Computed values

InGaZnO4 in a low-density amorphous state at 5.53 g/cm³, Ga atom (bonded to 4 O; 3.52 Å from the defect) at an O vacancy (charge 0; the missing O was bonded to 1 In and 2 Ga; nearest metals Ga at 1.6 Å, In at 1.7 Å, Ga at 2.5 Å, Zn at 3.0 Å and Ga at 3.5 Å)
functional: LAK on r2SCAN geometries
remark: such values missed their lab check; a learned potential made the glass
quadrupole interaction constant C_Q of the ⁷¹Ga nucleus: 11.7 MHz

a free-standing (11-20) film of 6 cation layers cut from α (corundum, R-3c) Al2O3, indexed on a 4.8 × 4.8 × 13.0 Å cell, with 2 NH3 taken up on each face per 36 Å² cell
functional: r2SCAN on r2SCAN+rVV10 geometries
remark: not checked against measurements; sensitive to the arrangement of H
magnitude of the vacuum-level offset between the two faces: 0.00 eV

vacuum-separated ZrO2 (101) slab containing 8 cation planes and constructed from the tetragonal structure (space group P42/nmc), indexed on a 3.6 × 3.6 × 5.2 Å cell, with 4 H2O taken up on each face per 45 Å² cell
functional: r2SCAN+rVV10
remark: not checked against measurements
energy with respect to the bulk monoclinic (P21/c) phase and isolated H2O at 0 K: 9.1 meV per cation
ΔE_bulk of the parent phase relative to the m-phase (P21/c): 60.9 meV per cation

isolated neutral P–La diatomic system, lowest electronic state found, relative to the separate atoms
functional: scalar-relativistic r2SCAN
remark: not checked against measurements
interaction energy ΔE_int at 0.6 Å: 864.8 eV
interaction energy ΔE_int at 0.7 Å: 518.2 eV
interaction energy ΔE_int at 0.8 Å: 330.0 eV
interaction energy ΔE_int at 0.9 Å: 223.7 eV